DFT results

formula & case & method & remark & ΔEB(Te 3d) relative to the perfect crystal [eV] \\
\hline
cadmium telluride (CdTe) & vacant Cd site complexed with the H interstitial, charge -1, atom: Te with 3 Cd at 2.78 to 2.79 Å, 2.6 Å from the defect & HSE06 ΔSCF on r2SCAN geometries & such values missed their lab check, which had only other elements & -0.73 \\